SiGe5N8 (Pm) by SevenNet-l3i5 (machine-learned potential) -> formation energy referenced to the P63/m phases of Si₃N₄ and Ge₃N₄ 13.87 meV atom⁻¹
ferroelectric LiTaO3 (R3c) by GGA-PBEsol -> cell length a 5.144 angstrom, lattice parameter c 13.78 angstrom, volumetric mass density 7.442 g/cm3, mean NN distance 1.945 angstrom, mean separation ⟨d⟩ between tantalum and its 6 closest neighbors 1.990 angstrom [measured: a = 5.154, c = 13.781 Å (single crystal, 298 K, congruent composition), density 7.45 g/cm³ (3m, single crystal)]